Ru(0001) surface with a monolayer of hydrogen adsorbed at fcc hollow sites, In atom (bonded to 3 Cl, and to Ru of the surface) of intact adsorbed InCl3, coverage 0.99 × 10¹⁴ cm⁻²
functional: r2SCAN+rVV10
In–Cl bond length: 2.36 angstrom
interatomic distance of the In-Ru bond (adsorbate to substrate): 2.90 angstrom
z − z(top heavy atom of the adsorbate-free surface): 3.0 angstrom